r2SCAN meta-GGA gives an O vacancy with added H near the interface of amorphous Al2O3 on β-Ga2O3(-201) (1.4 Å into the amorphous Al2O3 from interface 1) (remark: one site in one model; not checked against measurements) a binding energy (positive if bound) relative to interstitial H 5.3 Å into the amorphous Al2O3 (Fermi level at the CBM of β-Ga2O3) of 1.30 eV.